DFT results

crystal & space group & method & result \\
\hline
MgScNS & P4/mmm & HSE06 & computed lowest direct bandgap 1.825 eV \\
LuFe2Si2 & I4/mmm & PBEsol+DMFT & maximum dynamically screened moment of a d shell in the paramagnetic state 0.358 Bohr magnetons; max. d-shell μ$_{inst}$ 1.697 Bohr magnetons; m*/m$_{band}$ 1.429 \\
MgZnYSi2 & Pmmm & HSE12 & computed E$_{g}$ 0.00 eV \\
NaCdAs & P-6m2 & LDA & lowest zone-center optical phonon frequency (negative if imaginary) 21.63 1/cm \\